Calculated properties

NaYSeTe [R3m] | DFT-r2SCAN | lattice constant a: 4.268 Å | lattice constant c: 21.69 Å | density: 4.636 g/cm³ | mean distance to the nearest neighbour: 2.986 Å
RbNaMgO2 [C2/c], -1.5% biaxial strain in the (001) plane | DFT-r2SCAN | lattice constant a: 6.639 Å | lattice constant b: 9.938 Å | lattice constant c: 5.500 Å | density: 3.524 g/cm³ | mean distance to the nearest neighbour: 2.220 Å | shortest distance from Rb to its first shell of neighbours: 2.934 Å